DFT results

Q: What does HSE06 give for trigonal BaCa(SO4)2 (space group P-3m1)?
A: The calculated minimum direct band gap is 7.19 eV.

Task: estimate the HSE06 result for rhombohedral Na2(N3)F (space group R-3m).
Answer: calculated minimum direct band gap 5.76 eV

Task: estimate the r2SCAN+U+rVV10 result for triclinic CoThI6 (space group P-1).
Answer: calculated minimum direct band gap 2.06 eV

Task: estimate the HSE06 result for SrHgSe2 (space group Pnma).
Answer: calculated minimum direct band gap 2.38 eV

Q: What does HSE06 give for triclinic K3Hg2In3O8 (space group P-1)?
A: The calculated minimum direct band gap is 3.02 eV.

Task: estimate the HSE06 result for Rb2LiCoF6 (space group Fm-3m).
Answer: calculated minimum direct band gap 4.14 eV

Q: What does HSE06 give for tetragonal LiBiW2O8 (space group I-4)?
A: The calculated minimum direct band gap is 4.78 eV, the calculated Eg^SOC is 3.69 eV, the mass density is 7.63 g/cm^3 and the ΔE vs. competing phases is 46 meV/atom.

Task: estimate the HSE06 result for monoclinic K2Ca3Ge8 (space group Pm).
Answer: calculated minimum direct band gap 0.78 eV